DFT results

HSE12s run on Ir₅Sn₇ (space group I4mm) finished: DOS within ~0.4 eV of E_F = 0.295 states/eV per atom
r2SCAN run on AuMg₄PdPt₂ (space group R3̄m), Ag replacing Pt (Ag(Pt)), substitution level 1/8 finished: substitutional energy = 1.4 eV